DFT results

## spinel Rh₂MgO₄ [Fd-3m, no. 227]
HSE06@PBE results
computed largest energy gap near the Fermi level: 2.909 eV
computed ε(lowest unoccupied) − ε(highest occupied): 2.909 eV

## ilmenite BiNaO₃ [R-3, no. 148], Cd on the Na site, 1 out of 6
AM05 results
remark: doubtful
computed largest energy gap near the Fermi level: 0.638 eV
measured: undoped BiNaO3 (R-3): band gap = 2.53 eV